{"formula": "the product complex of the gas-phase ligand exchange Ir(acac)(cod) + SiH2Cl2 → Ir(cod)Cl + SiH2ClOC(CH3)(CHC(CH3)(O))", "case": "singlet; acac: acetylacetonate, cod: 1,5-cyclooctadiene", "xc": "ωB97X-D3(BJ)", "Si-O distance (bond that the reaction forms) [Å]": 1.72, "Si-O Mayer bond order (bond that the reaction forms)": 1.57}